DFT results

gaseous CoCl2(PH3) by PBE0-D3(BJ) → energy of the broken-symmetry doublet relative to the quartet 57.5 kJ/mol
gaseous RuHBr2 by r2SCAN-D4//PBE0-D3(BJ) → energy of the broken-symmetry doublet relative to the quartet 49.2 kJ/mol
gaseous ZrCl by ωB97M-V//PBE0-D3(BJ) (remark: spin-orbit coupling is treated only roughly; a ground state's spin is unsure) → energy of the broken-symmetry doublet relative to the quartet 0.8 kJ/mol
gaseous RuCl by r2SCAN-D4//PBE0-D3(BJ) (remark: spin-orbit coupling is treated only roughly) → energy of the broken-symmetry doublet relative to the quartet 59.2 kJ/mol
gaseous TaCl2 by PBE0-D3(BJ) (remark: a ground state's spin is unsure) → energy of the broken-symmetry doublet relative to the quartet 25.8 kJ/mol
gaseous CrBr3 by PBE0-D3(BJ) → energy of the broken-symmetry doublet relative to the quartet 85.7 kJ/mol